First-principles data

Formula, Symmetry, Theory, Result
UCmO4, R-3m, r²SCAN+U shifted to the HSE06 gap, refractive index for 589 nm light polarised normal to the c axis 2.33; real part of the refractive index for E ∥ c at 589 nm 2.42
Rb2PbZn2Se4, C2/m, HSE06 hybrid DFT, theoretical bandgap 2.0 eV